First-principles data

## the gas-phase protolysis ScCp2Cl + N2H4 → Sc(NH2NH)CpCl + CpH
ωB97X-D3(BJ) results
length of the newly formed Sc–N bond in the first product: 1.98 angstrom
Mayer bond order of the new Sc-N bond in the first product: 1.25
Hirshfeld charge q(Sc) in the first product: 0.50 e
interatomic distance R(H-C) of the newly created bond in the second product: 1.11 angstrom
Mayer bond order of the second product's new hydrogen–carbon bond: 0.92

## β-Ga2O3 in C2/m, Cd on Ga's site, charge +1, spin 1, on the Ga site with 6 O at a mean 2.00 Å, about Cs symmetry, nucleus: Ga with 4 O at 1.82 to 1.88 Å, 1.88 Å from the atom with the most spin, mean of 2 alike
PBEsol on HSE06 geometries results
C$_Q$(⁶⁹Ga): 14.6 MHz
spin density integrated over the atom's Voronoi cell: -0.001 electrons

## Si0.5Ge0.5(100)-(2×1), with one Cl on each dimer atom, etch step H(g) → H (on the site's neighbour Si), with the surface's Ge-Si parted (the first reaction of H• near the Ge-Si back bond of (*Si)2(*SiCl)GeCl), near the site: one Si that starts bonded to Si at 2.34, Ge at 2.39, Ge at 2.40 and Ge at 2.40 Å, 1.22 nm² cell
r2SCAN+rVV10 results
remark: not checked against measurements; one random arrangement of the alloy
ΔE$_{ads}$ prior to reaction (< 0 when bound): -0.07 eV
energy of reaction (infinitely separated reactants to product): -1.20 eV

## 4H-silicon carbide, P$_\text{Si}$-As$_\text{Si}$, 4H polytype, charge 0, on the Si site with 4 C at 1.88 to 1.89 Å and the Si site with 4 C at 1.89 to 1.90 Å, atom: As with 4 C at 1.97 to 2.48 Å, part of the defect
r2SCAN ΔSCF results
remark: such values missed their lab check
As 3d core-level shift with respect to As_Si in the +1 charge state: -2.14 eV
initial-state contribution to the As 3d core-level shift relative to substitutional As on the Si site in charge state +1: -2.02 eV
final-state contribution to the As 3d core-level shift relative to As on the Si site in charge state +1: -0.12 eV

## gaseous Fe(O2CH)2, name: bis(formato)iron
binary-encounter-Bethe (BEB) theory on G0W0 levels//ωB97X-D3(BJ) results
remark: not checked against measurements
Maxwellian electron-impact ionization rate coefficient at T$_e$ = 2 eV: 1.5e-16 m³/s
Maxwellian electron-impact ionization rate coefficient at T$_e$ = 3 eV: 1.5e-15 m³/s
Maxwellian electron-impact ionization rate coefficient at T$_e$ = 5 eV: 1.2e-14 m³/s
Maxwellian electron-impact ionization rate coefficient at T$_e$ = 10 eV: 7.2e-14 m³/s

## α-cristobalite SiO$_2$(101) slab bearing 4.9 single silanols (≡Si-OH) per square nanometer of surface, band of the symmetric C-H stretch of CH3 bonded to C (2 modes per cell) at the reacting site after the step O-SiMe3* + AlMe2(OiPr) → O-AlMe(OiPr)* + SiMe4 (earlier: SiMe3(NMe2) binds at O-H and loses NMe2 as HNMe2), slab model with a cell area of 1.6 nm²
r2SCAN+rVV10 results
remark: such values missed their lab check in r2SCAN+rVV10; the product may have lower forms
min. harmonic freq. in the band: 3012 1/cm
maximum harmonic wavenumber among the band's modes: 3017 1/cm

## titanium interfacial diffusion at the coincidence-lattice interface of Cu(111) against Si$_3$N$_4$(0001) in its β phase, domain-matched at 9:1 surface unit cells, 0° twist, Si$_3$N$_4$ carrying strains of -0.3% and -0.3%
RPBE results
remark: the same calculation in r2SCAN missed its lab check; an idealized interface
energy of the segregated solute minus that at its most stable site in bulk Cu: -0.87 eV

## diffusion of the pair of substitutional Zn and a vacancy on Si sites in bulk C54 TiSi2
DFT-r2SCAN results
remark: not checked against measurements
activation barrier for migration: 0.86 eV